DFT results

Within HSE06, nickel replacing hafnium in monoclinic HfO₂ (net spin 1 μB at charge +1 and 2 μB at charge 0) (remark: the same atoms are lower as another defect; the spin is unsure; the carrier changes its orbital on the way; the host also self-traps holes; from an extrapolated curve; such barriers missed their lab check, and real ones can be far lower) is found to have a classical barrier for hole capture at charge state 0 (configuration-coordinate diagram) of 0.05 eV.